DFT results

According to DFT-PBE, PbZrLi4O6 (space group C2) has a formation energy referenced to the C2/c phases of Li2ZrO3 and Li2PbO3 of 16.74 meV atom⁻¹.